Simulation summary

selenium dioxide (Pmc2_1); r2SCAN+rVV10; computed E_g (direct): 3.89 eV
MgAl2P2 (R-3m); HSE06; computed E_g (direct): 2.34 eV
Cs2Ni2Te3O9 (R3m); r2SCAN+U; computed E_g (direct): 3.46 eV
B2O2NH (C2); HSE06; computed E_g (direct): 6.29 eV; crystallographic density D_x: 1.77 g/cm3; formation energy ΔE_cp relative to the most competing phases: 51 meV/atom